First-principles data

non-crystalline InGaZnO4, O atom (bonded to 2 In and 1 Zn; 3.71 Å from the defect) at an O vacancy holding one H (charge +1; as H on metal; the missing O was bonded to 2 In and 1 Zn; nearest metals In at 2.0 Å, In at 2.2 Å, Zn at 2.6 Å, Ga at 3.4 Å and Ga at 3.6 Å) by r²SCAN (remark: not checked against measurements; a learned potential made the glass; includes a lasting rearrangement of the glass; without the cell's charged background, about 0.2 eV higher per unit of positive charge; with the core hole its sign may differ) => initial-state ΔBE(O 1s) vs. the O mean in the defect-free film -0.17 eV, initial-state O 1s core-level binding energy shift relative to the same atom in the defect-free structure 0.09 eV